Within BEEF-vdW, the Co_Zn defect (6-fold site) in rhombohedral Au6Zn8Sn (space group R-3) (1 in 16) (remark: doubtful: it includes the strain energy of another functional's geometry) is found to have a ΔE_sub of 1.52 eV.